[rev-vdW-DF2] Bi2SbGaTe6 (space group Cm, monoclinic), sheet, N = 2 layers: mean distance to the closest neighbouring atom = 2.914 Å, z_max − z_min of the atomic positions = 18.11 Å, avg. interlayer spacing = 10.30 Å
[DFT-PBEsol] Rh (space group Fm-3m), (111) surface, 15.3 Å film: mean distance to the closest neighbouring atom = 2.651 Å, geometric slab thickness excluding atomic radii = 13.01 Å, shortest interatomic distance d_min = 2.641 Å
[DFT-PBE] (010) Mg2CdO3 surface (space group Immm, orthorhombic), 6.7 Å thick film: mean distance to the closest neighbouring atom = 2.166 Å, geometric slab thickness excluding atomic radii = 4.727 Å, shortest interatomic distance d_min = 2.116 Å
[DFT-PBE] (11-20) ScAlO3 surface (space group R3c, rhombohedral), 5.1 Å thick film: mean distance to the closest neighbouring atom = 1.877 Å, geometric slab thickness excluding atomic radii = 4.264 Å, shortest interatomic distance d_min = 1.788 Å
[DFT-PBEsol] (110) LiAsSe2 surface (space group C2/m, monoclinic), 10.8 Å thick film: mean distance to the closest neighbouring atom = 2.462 Å, geometric slab thickness excluding atomic radii = 8.454 Å, shortest interatomic distance d_min = 2.337 Å
[DFT-PBE] (11-20) MgZnO2 surface (space group P3m1, trigonal), 8.2 Å thick film: mean distance to the closest neighbouring atom = 1.944 Å, geometric slab thickness excluding atomic radii = 6.644 Å, shortest interatomic distance d_min = 1.886 Å
[DFT-r2SCAN] (11-20) CsSbF6 surface (space group R-3, rhombohedral), 7.6 Å thick film: mean distance to the closest neighbouring atom = 2.043 Å, geometric slab thickness excluding atomic radii = 6.899 Å, shortest interatomic distance d_min = 1.887 Å
[DFT-PBE] (11-20) MoSi3C4 surface (space group P3m1, trigonal), 4.7 Å thick film: mean distance to the closest neighbouring atom = 1.843 Å, geometric slab thickness excluding atomic radii = 3.316 Å, shortest interatomic distance d_min = 1.774 Å
[DFT-PBE] (001) RhO2 surface (space group P4_2/mnm, tetragonal), 7.8 Å thick film: mean distance to the closest neighbouring atom = 1.916 Å, geometric slab thickness excluding atomic radii = 6.305 Å, shortest interatomic distance d_min = 1.883 Å
[DFT-PBE] MgNiO2 (space group R-3m), (11-20) surface, 7.5 Å film: mean distance to the closest neighbouring atom = 2.032 Å, geometric slab thickness excluding atomic radii = 5.827 Å, shortest interatomic distance d_min = 1.978 Å
[DFT-PBEsol] (10-10) Si2CGe surface (space group P6_3mc, hexagonal), 11.8 Å thick film: mean distance to the closest neighbouring atom = 2.024 Å, geometric slab thickness excluding atomic radii = 12.26 Å, shortest interatomic distance d_min = 1.826 Å
[PBE+D3(BJ)] NbW2S6 (space group Cm, monoclinic), sheet, N = 2 layers: mean distance to the closest neighbouring atom = 2.412 Å, z_max − z_min of the atomic positions = 9.086 Å, avg. interlayer spacing = 5.923 Å
[DFT-r2SCAN] (11-20) HfMoN2 surface (space group P-6m2, hexagonal), 5.4 Å thick film: mean distance to the closest neighbouring atom = 2.102 Å, geometric slab thickness excluding atomic radii = 4.406 Å, shortest interatomic distance d_min = 2.007 Å
[DFT-PBEsol] beta-Nb2N (space group P-31m), (10-10) surface, 13.7 Å film: mean distance to the closest neighbouring atom = 2.111 Å, geometric slab thickness excluding atomic radii = 12.15 Å, shortest interatomic distance d_min = 1.998 Å
[DFT-PBE] (111) L12 Zr3Al surface, 7.6 Å thick film: mean distance to the closest neighbouring atom = 3.023 Å, geometric slab thickness excluding atomic radii = 5.015 Å, shortest interatomic distance d_min = 2.996 Å
[DFT-PBEsol] (0001) rhombohedral Sb surface (space group R-3m, rhombohedral), 14.7 Å thick film: mean distance to the closest neighbouring atom = 2.913 Å, geometric slab thickness excluding atomic radii = 12.63 Å, shortest interatomic distance d_min = 2.913 Å
[DFT-PBEsol] MnFeTe2 (space group P-3m1), (10-10) surface, 3.5 Å film: mean distance to the closest neighbouring atom = 2.624 Å, geometric slab thickness excluding atomic radii = 2.400 Å, shortest interatomic distance d_min = 2.607 Å
[DFT-PBEsol] CdZnNCl (space group R3m), (11-20) surface, 5.2 Å film: mean distance to the closest neighbouring atom = 2.059 Å, geometric slab thickness excluding atomic radii = 4.300 Å, shortest interatomic distance d_min = 1.828 Å
[DFT-PBE] (0001) Rh2S3 surface (space group R-3c, rhombohedral), 5.3 Å thick film: mean distance to the closest neighbouring atom = 2.238 Å, geometric slab thickness excluding atomic radii = 4.008 Å, shortest interatomic distance d_min = 2.205 Å
[PBE+D3(BJ)] CeTe3 (space group Cmcm), sheet, 1 layer: mean distance to the closest neighbouring atom = 3.152 Å, z_max − z_min of the atomic positions = 9.056 Å, lattice parameter a = 4.367 Å
[DFT-PBEsol] (100) Al5P3Sb2 surface (space group I-4m2, tetragonal), 6.1 Å thick film: mean distance to the closest neighbouring atom = 2.422 Å, geometric slab thickness excluding atomic radii = 4.910 Å, shortest interatomic distance d_min = 2.354 Å
[DFT-r2SCAN] (010) Ta2NbCN2 surface (space group Amm2, orthorhombic), 4.6 Å thick film: mean distance to the closest neighbouring atom = 2.001 Å, geometric slab thickness excluding atomic radii = 3.729 Å, shortest interatomic distance d_min = 1.955 Å
[DFT-r2SCAN] (001) NbWTi2O8 surface (space group Immm, orthorhombic), 6.8 Å thick film: mean distance to the closest neighbouring atom = 1.911 Å, geometric slab thickness excluding atomic radii = 6.346 Å, shortest interatomic distance d_min = 1.863 Å
[DFT-PBEsol] (100) Zn6SeTe5 surface (space group C2, monoclinic), 19.1 Å thick film: mean distance to the closest neighbouring atom = 2.541 Å, geometric slab thickness excluding atomic radii = 17.40 Å, shortest interatomic distance d_min = 2.396 Å